First-principles data

With PBEsol+D3(BJ), we obtain for a neutral In-on-Te antisite in AgIn3Sb2Te2 in P-4m2 (32-atom cell) a theoretical gap between filled and empty levels of 0.000 eV.